First-principles data

Crystal; Space group; System; Method; Remark; Result; measured
Ge2SiN4; Pm, No. 6; -; DFT-PBE; -; "cell parameter a 7.963 angstrom; b 3.050 angstrom; c-axis length 7.972 angstrom"; -
Au; -; (111) film, about 12 Å thick, with Pd for the outermost Au; DFT-PBEsol; doubtful; mean density of states in a window of roughly ±0.2 eV centred on E_F 0.575 states/eV per atom; -
GaAs; -; slab cut parallel to the (110) plane, ~8 Å thick; DFT-r2SCAN; -; VBM depth below vacuum 5.27 eV; -
HgSO4; -; Al substituting for Hg in a sheet, on 1 of 4 sublattice sites; DFT-PBE; -; "computed largest energy gap near the Fermi level 2.584 eV; computed HOMO-LUMO gap 0.450 eV"; -
(110) zinc blende AlAs surface; -; 22.3 Å thin film; PBE+D4; -; VBM depth below vacuum 5.38 eV; AlAs (F-43m): ionisation energy 6 eV
GeSiO4; P21; (001) surface, 14.1 Å film; HSE06@PBE; -; conduction band minimum below the vacuum level 4.90 eV; -
BN; Fmm2; neutral Li interstitial, 24-atom cell, N-rich; DFT-PBE; doubtful: it includes the strain energy of another functional's geometry; energy of formation 1.92 eV; -
AlTi2N MAX phase; -; Sn substituting for Ti, on 1 of 16 sublattice sites; DFT-PBEsol; -; "cell parameter a 2.966 angstrom; c-axis length 13.79 angstrom; average distance from the dopant site to its 3 nearest neighbors 2.516 angstrom; lattice volume change on a per-atom basis 2.038 %"; -